First-principles data

rhombohedral Cs2Rb2BeP2 [R-3m]; GGA-PBEsol (remark: doubtful); mean electronic dielectric constant ε_∞ 4.876; direction-averaged n(0) 2.208
trigonal CsYSnCl6 [P312]; GGA-PBEsol; mean electronic dielectric constant ε_∞ 2.933; direction-averaged n(0) 1.713; birefringence (n_e − n_o) -0.172
orthorhombic CaBi2S4 [Cmcm]; GGA-PBEsol (remark: doubtful); mean electronic dielectric constant ε_∞ 12.07; direction-averaged n(0) 3.475
Rb2TiBrCl5 [I4mm]; GGA-PBEsol; mean electronic dielectric constant ε_∞ 3.558; direction-averaged n(0) 1.886; birefringence (n_e − n_o) 0.046
monoclinic BeZn2CdSeTe3 [Pm]; r²SCAN; mean electronic dielectric constant ε_∞ 7.271; direction-averaged n(0) 2.696
orthorhombic LiCd2InSe2S2 [Fmm2]; r2SCAN+D3(BJ); mean electronic dielectric constant ε_∞ 5.422; direction-averaged n(0) 2.329
trigonal BaCa2SrNb2O9 [P-3m1]; r²SCAN; mean electronic dielectric constant ε_∞ 3.684; direction-averaged n(0) 1.919; birefringence (n_e − n_o) -0.173
monoclinic MgSnPAs [Cc]; GGA-PBEsol (remark: doubtful); mean electronic dielectric constant ε_∞ 10.60; direction-averaged n(0) 3.256